- N on O's site in amorphous In-Zn oxide (In:Zn = 1:5), mean over sites, Fermi level at the conduction band minimum, against ½N2 and ½O2: hybrid DFT (HSE06) (remark: a learned potential made the glass; not checked against measurements, and a related check on crystals missed; a single hole may be bound too weakly) E^f (q = 0) 4.74 eV
- BN adsorbed on Al-terminated Al3Ti(110): optB88-vdW//rev-vdW-DF2 (remark: the same calculation in rev-vdW-DF2 missed its lab check) formation energy E_f with respect to gaseous BH₃, NH₃ and H₂ -1.08 eV
- one N atom replacing one O atom in a-InGaZnO₄ at a reduced density of 4.75 g/cm³, former O site (originally 3 × Zn at 1.95/2.00/2.05 Å, 1 × In at 2.06 Å), EF at CB edge, vs. 1/2 N₂ and 1/2 O₂: HSE06 (relaxed in HSE06) (remark: a learned potential made the glass; not checked against measurements, and a related check on crystals missed; one site in one model) E^f (q = +1) 5.59 eV, E^f (q = 0) 4.88 eV, E^f (q = -1) 4.01 eV
- near-interfacial V_O in an amorphous Al₂O₃/In₃GaZn₂O₈ bilayer, both layers amorphous, 3.3 Å from interface 1 in a-Al₂O₃, coordinated by 4 Al, EF at the a-In₃GaZn₂O₈ VBM, chemical potential referenced to O₂ molecules: DFT (r2SCAN) (remark: one site in one model; not converged with the cell's size; a lower structure may be missing; not checked against measurements) defect formation energy E_f for q = +2 1.15 eV
- an O vacancy near the interface of amorphous ZrO2 on amorphous Al2O3, 5.6 Å into the amorphous ZrO2 from interface 2, at a site bonded to 3 Zr, Fermi level at the VBM of amorphous ZrO2, against O2 molecules: DFT (r2SCAN) (remark: one site in one model; a nearby site is lower; a lower state of another sort isn't counted; the defect moves or rebonds away from this site; includes a wider rearrangement of the stack; not converged with the cell's size; a lower structure may be missing; not checked against measurements) defect formation energy E_f for q = +2 0.98 eV
- Cl on O's site in amorphous In-Zn oxide (In:Zn = 1:3), at an O site originally bonded to Zn at 1.95 Å, Zn at 1.98 Å, Zn at 2.01 Å, In at 2.22 Å, Fermi level at the conduction band minimum, against ½Cl2 and ½O2: DFT (r2SCAN) (remark: a learned potential made the glass; not checked against measurements; one site in one model; in a larger cell the conduction band may take its electrons) E^f (q = -1) 5.02 eV
- interstitial Cl in amorphous In-Ga-Zn oxide (In:Ga:Zn = 2:1:2), at a site where it rests at charge -1 as a chloride ion, with Cl bonded to Zn at 2.45 Å, In at 2.58 Å, Zn at 2.63 Å, In at 2.76 Å, Fermi level at the conduction band minimum, against ½Cl2: hybrid DFT (HSE06) (remark: a learned potential made the glass; not checked against measurements; one site in one model) E^f (q = -1) -0.40 eV
- O-site vacancy in amorphous quaternary In–Ga–Zn–O, In:Ga:Zn = 3:2:1, averaged over sites, Fermi level at EC, chemical potential from ½O₂: DD-PBE0 (remark: a learned potential made the glass; not checked against measurements; some of its traps are shallow in r2SCAN, and may ionise in a larger cell) E^f (q = 0) 3.59 eV
- ring-C6 adsorbed on Ni-terminated δ-Ni2Si(100) (axes b < a < c), ring-C6: a ring of bare carbon atoms: r²SCAN+rVV10//rev-vdW-DF2 (remark: the same calculation in rev-vdW-DF2 missed its lab check) ΔEf [CH₄(g)/H₂(g) reference] 14.03 eV
- Ti(CH2)(CH3)Cp2 adsorbed on Si-terminated C54-TiSi2(111): optB88-vdW//rev-vdW-DF2 (remark: the same calculation in rev-vdW-DF2 missed its lab check) formation energy E_f with respect to solid titanium and gaseous CH₄ and H₂ 10.26 eV
- cyclo[C(CHC)CHCHCHCH] surface species on molybdenum (110): optB88-vdW//rev-vdW-DF2 (remark: the same calculation in rev-vdW-DF2 missed its lab check) ΔEf [CH₄(g)/H₂(g) reference] 5.42 eV
- Rh(CH2CHCCH2)Cp adsorbed on Rh(111): rev-vdW-DF2 (remark: this method missed its lab check) formation energy E_f with respect to solid rhodium and gaseous CH₄ and H₂ 7.96 eV